DFT results

1. L10 PdAu [P4/mmm]: r2SCAN enthalpy of mixing ΔH<sub>mix</sub> with respect to pure Fm-3m palladium and Fm-3m gold -101.7 meV per atom